DFT results

formula & system & functional & remark & Al 2p3/2 binding energy shift relative to the substrate peak [eV] \\
\hline
amorphous Al₂O₃ with 7.2 OH groups/nm² & surface Al atom (bonded to 5 O, and to N of the adsorbate; 1.8 Å below the adsorbate-free surface's top heavy atom) beside intact adsorbed SiH(NMe2)3, surface coverage 0.90 nm⁻² & HSE06 ΔSCF on r²SCAN+rVV10 geometries & its lab check passed, but had no case like this; one small patch, and a learned potential made the glass; the surface is metastable, as it has a lower form & 0.67 \\